With r²SCAN, we obtain for a (110)-oriented L10 MnIr surface a surface energy of 2.80 J/m2.